Calculated properties

wurtzite aluminum nitride [P6_3mc], Zn at the Al position adjacent to Zn at the Al position, charge -1, spin 1/2, about Cs symmetry, nucleus: Zn with 4 N at 1.97 to 2.10 Å, part of the defect, 2.1 Å from the atom with the most spin by r²SCAN on HSE06 geometries → quadrupole coupling eQVzz/h of ⁶⁷Zn 30.8 MHz, net spin on the atom (in its Voronoi cell) 0.051 electrons
one additional H atom incorporated in an amorphous W2C matrix, in one cell, at the most stable site, with nearby atoms W 2.04, W 2.05, W 2.12, W 2.12, W 2.18 Å away by r2SCAN (remark: a learned potential made the glass) → vibrational frequency of H in the fixed host (lowest of three modes) 694 cm⁻¹, vibrational frequency of H in the fixed host (middle of three modes) 817 cm⁻¹, vibrational frequency of H in the fixed host (highest of three modes) 861 cm⁻¹
4H-silicon carbide, Ti at the Si position adjacent to S at the C position, 4H polytype, charge +2, C3v symmetry by HSE06 at r²SCAN's lattice → mean distance from S to 3 Si neighbours (for the defect's S) 2.184 Å
monoclinic HfO2 [P21/c], C on O's site next to Si on Hf's site, on the O site with 3 Hf neighbours at a mean 2.08 Å, net spin 1 μB at charge +3 and 0 μB at charge +2 by r2SCAN (remark: it has rearranged away from the named sites; such barriers missed their lab check, and real ones can be far lower) → classical capture barrier from the configuration-coordinate curves (electron capture at charge +3) 0.52 eV, Marcus capture barrier (electron capture at charge +3) 0.34 eV
(101) face of alpha-cristobalite SiO2 carrying 4.9 hydroxyls per square nanometre as single silanols, C atom (in C10H10Y; bonded to H, 2 C and Y; one of 10 alike) of the adsorbed product of the step O-H* + YCp3 → O-Y(C5H5)2* + CpH, coverage 0.61 per nm² by PBEsol ΔSCF on r²SCAN+rVV10 geometries (remark: its lab check passed, but had no case like this; the product may have lower forms) → core-level C 1s binding energy (from the vacuum level of the adsorbate-free surface, calibrated to one measured line) 289.41 eV
SiO2 on Si0.75Ge0.25(110) with the in-plane lattice parameter of the Si0.75Ge0.25 fixed to that of Si, Si dangling bond (backed by three Si, a centre of the Pb family) near the interface, 0.7 Å into the Si0.75Ge0.25 from interface 2, total charge 0, reaction: Si-H + H2O → Si-OH + H2 by HISS (remark: one path at one site in one model; the bonds that change differ from those named; the reactants have a lower arrangement; the products have a lower arrangement; not checked against measurements) → reaction energy (final less initial state) 0.27 eV
β-Si3N4(0001) with NH2 at 6.0 × 10¹⁴ cm⁻² and NH at 6.0 × 10¹⁴ cm⁻², reaction B-N-H* + SiH2Cl2 → B-N-SiH2Cl* + HCl (next cycle's ligand exchange; following N-H* + BCl3 → N-BCl2* + HCl and then N-BCl2* + NH3 → N-BCl(NH2)* + HCl and then N-BCl(NH2)* + NH3 → N-B(NH2)2* + HCl; the grafted B is bonded to one NH of the surface), 1.50 nm² cell by HSE06-D3(BJ)//r²SCAN+rVV10 (remark: not checked against measurements) → adsorption energy before reaction (negative if bound) -0.74 eV, reaction energy (from the separated reactants to the separated products) 0.20 eV, reaction energy (from the separated reactants to the separated products, at the best site found) 0.08 eV, reaction energy (from the separated reactants to the adsorbed products, before desorption) -1.01 eV, desorption energy of the gaseous product 1.21 eV
reaction Rh(C2H4)2(acac)(g) + 3/14 CH3OH(g) → Rh(s) + 5/7 Hacac(g) + 17/7 C2H4(g) + 3/14 HCHO(g) + 4/7 CO(g), Hacac: acetylacetone (enol), acac: acetylacetonate by ωB97M-V with measured sublimation enthalpies (remark: this method missed its lab check) → reaction enthalpy at 298 K 0.31 eV
fcc nickel, diffusion of Ni-site Ti via Ni vacancies, path: the lowest for long-range travel by PBEsol → migration barrier 1.20 eV
orthorhombic silicon carbodiimide nitride [Aea2], B at the Si position by r2SCAN → displacement of the B atom from the lattice site (charge 0) 0.70 Å
iodine transfer to the surface (SiH2I2* → SiH2I* + I*) on Si-terminated C54-TiSi2(111) with an initial F adatom density of 15.4 nm⁻², 1.36 nm² cell by optB88-vdW//rev-vdW-DF2 (remark: the same calculation in rev-vdW-DF2 missed its lab check on clean surfaces' barriers; the surface itself rearranges; the layer rearranges into a lower form than its reference; the layer has a lower arrangement that the search missed; counts from the reactant's rearranged layer; the top may be too high, as its layer is in a higher form than the reactant's; may include a further rebuilding of the surface) → activation barrier from the adsorbed reactant 2.48 eV
water attack facilitated by HF(aq) on the SiN_x model cluster Si(NH2)3-NH2 with rupture of the Si–N bond, 3 further explicit waters, etchant at 1 mol/L, associative path by DLPNO-CCSD(T)/CBS//B3LYP-D4 plus ωB97M-V/SMD solvation (remark: this method missed its lab check; another of the molecules may react from a side branch more easily; ωB97M-V's Si-N barriers are far below those from measured etch rates) → Gibbs energy barrier at 25 °C (largest rise from the reactants or any minimum reached first) 46.0 kJ/mol, log10 of the Eyring rate per bond in s⁻¹ (25 °C, 1 mol/L of etchant) 4.7
layered hexagonal phase of AlN with hafnium on 6.25% of the cation sites and a compensating cation-vacancy concentration of 2.08% of those sites, constrained to stay flat, clamped to the wurtzite phase's (0001) plane at 0% biaxial strain, one quasi-random Al44Hf3N48 cell by r²SCAN+rVV10 → volume per cation site 19.13 Å³, c/a ratio 1.429, mean in-plane stress (positive if tensile) -28.8 GPa
scission of Al(CH3)F* into AlF* and CH3* on Al-terminated ZrAl3 (110) in the D0₂₃ (ZrAl3-type) structure by r²SCAN+rVV10//rev-vdW-DF2 (remark: the same calculation in rev-vdW-DF2 missed its lab check; the top lies below the separated reactants or products) → activation barrier from the adsorbed reactant 0.54 eV
amorphous ternary oxide containing indium and zinc in a mole ratio of 2 to 1, O atom (neighbours Zn at 1.96 Å (which has 4 O), Zn at 2.00 Å (5 O), In at 2.14 Å (4 O), In at 2.42 Å (6 O)), defect-free, quenched sample 7, 1 eV broadening, energy scale calibrated to ZnO's measured peak by LAK with a full core hole on r²SCAN geometries (remark: such values missed their lab check; a learned potential made the glass) → onset of the O K-edge absorption (where the cross-section reaches 0.25 Mb) 531.42 eV, centroid of the O K-edge absorption (over 528 to 548 eV) 538.17 eV, peak energy of the O K-edge absorption (1st of 3 peaks) 534.0 eV, peak energy of the O K-edge absorption (2nd of 3 peaks) 537.9 eV, peak energy of the O K-edge absorption (3rd of 3 peaks) 540.3 eV
tetragonal niobium trialuminide [I4/mmm], W at the Nb position by r2SCAN → Bader charge of W -3.12 e, magnetic moment of W 0 μB, relaxation volume -4.7 Å³, shortest W-Al distance 2.70 Å